r2SCAN+rVV10 gives the reaction O-H* + Sn(tBu)(NMe2)3 → O-Sn(tBu)(NMe2)2* + HNMe2 (first ligand exchange) on hydroxylated α-Al2O3(0001), with 15.3 bridging OH per nm² (1.37 nm² cell) (remark: charges from the smooth valence density) a Bader charge of the reacting H atom at the transition state of 0.58 e, a Bader charge of the reacting Sn atom at the transition state of 2.00 e and a Bader charge of the reacting N atom at the transition state of -1.22 e.